First-principles data

1. half-Heusler SnRhTa: B1WC volume 19.0 Å³/atom
2. Pd3In2 [I4/mmm]: hybrid DFT (HSE06) volume 17.0 Å³/atom
3. tetragonal Ca-Ru-Zn compound CaRuZn2 [P4/mmm]: hybrid DFT (HSE06) bulk modulus 83 GPa
4. tetragonal lanthanum molybdenum gallium carbide LaMo2Ga2C [P4/mmm]: DFT (r2SCAN) (remark: without LO-TO splitting) highest zone-center phonon 577 cm-1